Computed values

Crystal & Symmetry & Case & Functional & Remark & Result \\
\hline
La2AgSn2 & - & (100) thin film, approximately 8 Å thick, indexed in the ordered unit cell, with Y on the outermost La sites & v2-sregTM & - & electronic density of states near the Fermi level (within about 0.2 eV) 0.675 states/eV per atom \\
K2Li2ThS4 & #12 & - & hybrid DFT (HSE06) & - & formation enthalpy -1.73 eV per atom \\
BaCaMgAu2 & #119 & Ag(Mg) center, sublattice concentration 1/5 & r²SCAN+SOC & doubtful: it includes the strain energy of another functional's geometry & substitution energy -0.01 eV \\
Ca3MgO4 & #47 & V(Mg)^0 center, 32-atom cell, chemical potentials of the pure elements & MS-B86bl & doubtful: it includes the strain energy of another functional's geometry & ΔEf 7.10 eV \\